First-principles data

Ag5Al3 (space group C2/m), neutral Ag vacancy (site 3 of 3), 24-atom cell, Ag-rich / mBEEF (remark: doubtful: it includes the strain energy of another functional's geometry) / formation energy E_f: 0.77 eV
HgZn5S4Te2 (space group R3), neutral S vacancy (site 2 of 2), 24-atom cell, from the pure elements / r2SCAN / formation energy E_f: 2.78 eV
MnBi₂Te₄ (space group P-1, #2), neutral Bi-on-Te antisite defect (site 3 of 4), 28-atom cell, from the pure elements / optPBE-vdW (remark: not the ground state; doubtful: it includes the strain energy of another functional's geometry) / formation energy E_f: 0.76 eV
cubic Laves phase YbIr₂, neutral Yb-on-Ir antisite defect, 24-atom cell, Ir-rich / MACE-MPA-0 (machine-learned potential) / formation energy E_f: 2.57 eV